Simulation summary

tetragonal LaScAuSi2 (#119) by PET-MAD-S 1.6 (machine-learned potential) -> volume 20.8 Å³ per atom